Simulation summary

| Formula | Case | Method | Density of states N(E) averaged over approximately EF ± 0.2 eV [states/eV per atom] | Average band velocity magnitude at EF [10⁵ m/s] | Strain energy per atom [meV per atom] | Direction-averaged in-plane stress σip (positive for tension) [GPa] |
|---|---|---|---|---|---|---|
| EuGe2-type BaSi2 | +1.5% biaxial strain in the (10-10) plane, other dimensions held | PBEsol | 0.372 | 5.804 | 4.439 | 1.769 |